tetragonal ytterbium manganese antimonide YbMnSb$_{2}$ (P4/nmm), Cd replacing Sb (8-fold site), 1 in 16; DFT-LDA (remark: doubtful); net spin magnetisation per cell: 0.134 μ_B; largest local magnetic moment (spin contribution): 2.980 μ_B
tetragonal calcium nickel ruthenium germanide CaNiRuGe$_{2}$ (I-4m2), (100) slab, 8.0 Å film; r²SCAN; work function: 4.2 eV
rhombohedral Co-Sn compound Co$_{3}$Sn$_{4}$ (R-3m), neutral vacancy on the Sn sublattice (6-fold site), 28-atom cell; GGA-PBEsol; D(E) averaged from about 0.4 eV below to about 0.4 eV above E$_{F}$: 0.948 states/eV per atom; spin polarisation of the electronic states near the Fermi level: -16.09 %; net spin magnetisation per cell: 3.587 μ_B; largest local magnetic moment (spin contribution): 0.908 μ_B
rhombohedral Ti-Co compound Ti$_{6}$Co$_{7}$ (R-3m), (10-11) slab, 12.1 Å film; GGA-PBEsol; net magnetic moment μ: 0.0 Bohr magnetons per atom
Ag2ZnCl4 (I-4), Se substituting for Cl, 12.5% Se; PBEsol+U+SOC; net spin magnetisation per cell: 0.993 μ_B; largest magnitude of the atomic orbital moment μ$_{L}$: 0.022 μ_B
Y3CuGeS7 (P63); r2SCAN+D3(BJ)-ATM; computed maximum bandgap in the neighbourhood of the Fermi energy: 2.150 eV; computed energy gap between occupied and unoccupied states: 2.150 eV [observed: band gap = 2.12 eV (hexagonal, approximate value)]
monoclinic K$_{2}$Cr$_{2}$O$_{7}$ (potassium dichromate(VI)) (C2/c), W replacing Cr, 1 in 8; GGA-PBEsol; substitution energy E$_{sub}$: -1.1 eV
orthorhombic bismuth gallium aluminum nitride BiGa$_{2}$AlN$_{4}$ (Ama2); HSE12; optical absorption threshold at 10 per micron: 2.469 eV; reflectance at 589 nm: 26.27 %; 589 nm refractive index: 3.103; imaginary part of the refractive index at 589 nm: 0.014; 193 nm refractive index: 2.722; imaginary part of the refractive index at 193 nm: 1.799
monoclinic sodium vanadium bromide Na$_{3}$VBr$_{6}$ (C2), (100) slab, 6.7 Å film; r2SCAN+D3(BJ) (remark: doubtful: it includes the strain energy of another functional's geometry); specific surface energy: 0.2 J/m2
monoclinic Ag2 Cd1 Se1 Si1 Te3 (Cm), (010) slab, 8.8 Å film; TASK; VBM depth below vacuum: 5.5 eV
rhombohedral As2 Au3 H3 La3 P1 (R3); r²SCAN; D$_{calc}$: 8.927 g cm⁻³; ⟨d$_{NN}$⟩: 2.161 Å; cell parameter a: 7.494 Å; c-axis length: 13.67 Å; mean separation ⟨d⟩ between arsenic and its 3 closest neighbors: 2.636 Å; mean separation ⟨d⟩ between phosphorus and its 3 closest neighbors: 2.465 Å
Fe3Co2 (I4/mmm); GGA-PBEsol; formation energy from the elements: 0.0 eV/atom
Cr2B (I4/mcm), Cu substituting for Cr, 1 in 16; GGA-PBEsol; substitution energy E$_{sub}$: 1.5 eV
cubic Ta-W compound TaW$_{7}$ (Pm-3); revTPSS (remark: doubtful: it includes the strain energy of another functional's geometry); formation energy from the elements: 0.1 eV/atom
rutile germanium oxide, Se replacing Ge, 1 in 16; r²SCAN; cell parameter a: 4.430 Å; c-axis length: 2.890 Å; average nearest-neighbor distance at the 6-coordinate dopant site: 1.995 Å; relative change in mean atomic volume: 1.619 %
monoclinic ordered GaP$_{0.5}$As$_{0.25}$Sb$_{0.25}$ (Pm), neutral vacancy on the Ga sublattice (next to 3 P and 1 Sb), 32-atom cell; HSE; computed maximum bandgap in the neighbourhood of the Fermi energy: 0.473 eV; computed energy gap between occupied and unoccupied states: 0.000 eV
tetragonal Ti-Ni-Al compound Ti$_{2}$NiAl (I4/mmm), (100) slab, 4.1 Å film; DFT-LDA; work function: 4.1 eV
Cs2BaCd2Se4 (C2/m), (010) surface, 6.7 Å film; HSE; conduction band minimum below the vacuum level: 2.6 eV
La2Fe3 (P-3m1), Mo substituting for Fe (6-fold site), 1 in 18; GGA-PBEsol; D(E) averaged from about 0.4 eV below to about 0.4 eV above E$_{F}$: 1.266 states/eV per atom; spin polarisation of the electronic states near the Fermi level: -0.70 %; net spin magnetisation per cell: 20.46 μ_B; largest local magnetic moment (spin contribution): 1.693 μ_B
rhombohedral lanthanum nickel titanium oxide La$_{2}$NiTiO$_{6}$ (R-3), (11-20) slab, 8.3 Å film; HSE (remark: not the ground state); VBM depth below vacuum: 6.3 eV
hexagonal C2 Ga1 Ge1 Hf4 (P-6m2), (11-20) slab, 6.5 Å film; HSE; work function: 3.3 eV
rhombohedral RbK2BiI6 (R3), Sn_{Bi}, substituted fraction x = 1/4; DD-r2SCANH; computed maximum bandgap in the neighbourhood of the Fermi energy: 2.154 eV; computed energy gap between occupied and unoccupied states: 1.678 eV; net spin magnetisation per cell: 1 μ_B; largest local magnetic moment (spin contribution): 0.223 μ_B
tetragonal calcium copper nitride Ca$_{2}$CuN$_{2}$ (I4/mmm), neutral vacancy on the Ca sublattice, 25-atom cell, from the pure elements; HSE (remark: doubtful: it includes the strain energy of another functional's geometry); E$_{form}$: 6.2 eV
tetragonal barium platinum tin germanide BaPtSnGe$_{2}$ (I4mm); r²SCAN; D(E) averaged from about 0.4 eV below to about 0.4 eV above E$_{F}$: 0.349 states/eV per atom